[DFT (PBE)] Ti2AlC MAX phase [P63/mmc], (10-10) surface, 8.0 Å film: workfunction = 3.84 eV
[DFT (PBEsol)] ilmenite-type LiO3Ta: elastic stiffness coefficient c44 = 23.96 GPa
[r2SCAN meta-GGA] As2Ga5Sb3 [Imm2, #44], (100)-oriented surface, d_slab = 4.2 Å: electron affinity χ = 3.80 eV
[DFT (PBE)] Ba2ZrTiO6 [P4mm], neutral Ba-on-Zr antisite, 40-atom cell, from the pure elements (remark: doubtful: it includes the strain energy of another functional's geometry): formation energy = 12.00 eV
[r2SCAN meta-GGA] CNTi2 [R-3m, #166], (10-10)-oriented surface, d_slab = 4.3 Å: DOS near EF (about ±0.2 eV) = 0.513 states/eV per atom
[MACE-MPA-0 (machine-learned potential)] CGe2Si5 [R3m], As substituting for Ge (site 2 of 2), 1 in 8: energy of substitution = -0.16 eV
[PBE0@PBE] Ag4BrI3 [Pm-3m, #221]: theoretical energy gap = 1.90 eV
[r2SCAN meta-GGA] hexagonal Na3Sb [P63/mmc, #194], (0001)-oriented surface, d_slab = 9.5 Å (remark: doubtful: it includes the strain energy of another functional's geometry): specific surface energy = 0.29 J/m²